Computed values

With harmonic transition-state theory on optB88-vdW//rev-vdW-DF2, we obtain for CHCCO* → CHC* + CO* on Rh(100) (remark: the same calculation in rev-vdW-DF2 missed its lab check on barriers) a log10 of the forward rate constant in s⁻¹ (200 °C) of 9.0, a log10 of the forward rate constant in s⁻¹ (300 °C) of 9.8, a log10 of the forward rate constant in s⁻¹ (400 °C) of 10.4 and a log10 of the backward rate constant in s⁻¹ (300 °C, per site at unit coverages) of 0.5. With harmonic transition-state theory on r²SCAN+rVV10//rev-vdW-DF2, we obtain for the reaction N2H4* → 2 NH2* on Ru(0001) precovered with 1.9 chd per nm² (1.59 nm² cell, chd: 1,3-cyclohexadiene) (remark: the same calculation in rev-vdW-DF2 missed its lab check on clean surfaces' barriers) a log10 of the forward rate constant in s⁻¹ (200 °C) of 10.2, a log10 of the forward rate constant in s⁻¹ (300 °C) of 10.7, a log10 of the forward rate constant in s⁻¹ (400 °C) of 11.1 and a log10 of the backward rate constant in s⁻¹ (300 °C, per site at unit coverages) of -7.8. Calculations on CCH2CHCCCHCHC* → CCH2CHCC* + CHCHC* on Ir(100) with harmonic transition-state theory on optB88-vdW//rev-vdW-DF2 (remark: the same calculation in rev-vdW-DF2 missed its lab check on barriers) yield a log10 of the forward rate constant in s⁻¹ (200 °C) of -3.9, a log10 of the forward rate constant in s⁻¹ (300 °C) of -0.8, a log10 of the forward rate constant in s⁻¹ (400 °C) of 1.3 and a log10 of the backward rate constant in s⁻¹ (300 °C, per site at unit coverages) of 1.5.